First-principles data

Hf substituting for W in D019 WCo3 [P63/mmc] (1 in 6) was studied in DFT (r2SCAN) (remark: doubtful), where its total spin moment m<sub>s</sub> of the cell equals 8.121 Bohr magnetons and its largest atomic spin magnetic moment equals 0.669 Bohr magnetons.
monoclinic NiAu<sub>2</sub>Zn<sub>2</sub> [C2/m] was studied in SevenNet-l3i5 (machine-learned potential), where its wavenumber of the lowest-lying optical phonon at the Brillouin zone centre (negative if imaginary) equals 50.06 cm-1.